Calculated properties

crystal & functional & remark & energy of dissociation at 0 K [eV] \\
\hline
gas-phase dissociation SiMe(NMe2)2⁺ → Si(NMe2)2 + CH3⁺ & ωB97M-V//ωB97X-D3(BJ) & not checked against measurements & 6.38 \\